- AlMe2Cl adsorbed on α-cristobalite SiO2(101) with 4.9 NH2 per nm², coverage 0.61 per nm², intact: HSE06-D3//r²SCAN+rVV10 (remark: not checked against measurements; counts from the monomer, though the vapour can be largely dimers; the surface is metastable, as it has a lower form) adsorption energy (negative if bound) -1.86 eV